formula & symmetry & system & method & remark & net moment [μB/atom] \\
\hline
MnCo3Ga2 & P-3m1 & - & PBEsol+SOC & - & 0.7 \\
CsErS2 & P63/mmc & - & TASK & not the ground state & 0.8 \\
Ti2CoAl & I4/mmm & - & DFT (LDA) & - & 0.1 \\
Cd2Gd & Fd-3m & on the lattice of Mg2Gd & DFT-PBEsol & - & 2.5 \\